- hexagonal tungsten carbide: PBE electronic density of states near the Fermi level (within about 0.2 eV) 0.145 states/eV per atom
- BiPb2ScO6 in Amm2, orthorhombic: PBEsol E_form -1.66 eV per atom